Calculated properties

| Compound | Space group | Method | Remark | Enthalpy of mixing ΔH_mix from the Ama2 end members AgCd₂AlS₄ and AgHg₂AlS₄ [meV per atom] |
|---|---|---|---|---|
| Ag2CdHg3Al2S8 | C2 | PBE0 | doubtful: it includes the strain energy of another functional's geometry | -2.083 |